| crystal | space group | system | functional | remark | result |
|---|---|---|---|---|---|
| CsIBr | Cm | Cm order with 25% unlike pairs | HISS | - | theoretical energy band gap 3.05 eV |
| C16H11IO | P1 | - | HSE06+D3(BJ) | - | theoretical energy band gap 2.92 eV |
| Hf6AlGaP | P-6 | - | r²SCAN | - | ΔE_f -0.66 eV/atom |
| CrRu3 | Pmm2 | - | MS-PBEl | - | volume per atom 13.0 Å³/atom |
| Pb2ScBiO6 | R-3 | +1.5% uniaxial strain along [0001] | PBEsol | doubtful | orientationally averaged effective hole mass (harmonic average) 1.574 m0 |
| ordered ZnSe0.8Te0.2 | Immm | - | vdW-DF2 | doubtful | near-Fermi-level density of states (DOS, window half-width ≈ 0.2 eV) 0.245 states/eV per atom |
| ordered AlAs0.25Sb0.75 | Fmm2 | - | r²SCAN | - | volume per atom 27.7 Å³/atom |
| N | P6_3/mmc | +2% biaxial strain in the (0001) plane | r2SCAN+D3(BJ) | - | electron band mass 1.67 m0 |
| In4N2PSb | Cm | - | MS0 | doubtful: it includes the strain energy of another functional's geometry | ΔE_f 0.35 eV/atom |
| ZrCo5 | F-43m | -2.4% uniaxial strain along [111] | r²SCAN | - | near-Fermi-level density of states (DOS, window half-width ≈ 0.2 eV) 1.012 states/eV per atom; DOS spin polarization near E_F -61.82 %; maximum local spin moment 1.879 μ_B; μ_orb of the most magnetic element 0.084 μ_B; strain energy per atom 4.912 meV per atom; uniaxial normal stress (compression negative) -4.829 GPa |
| C6H14N2Te10 | P-1 | - | HISS+SOC | - | theoretical energy band gap 1.42 eV |
| W2Ru2Cu3Ni | Cmmm | - | HSE06 | doubtful: it includes the strain energy of another functional's geometry | E − E(Fmmm ordering) -3.993 meV per atom |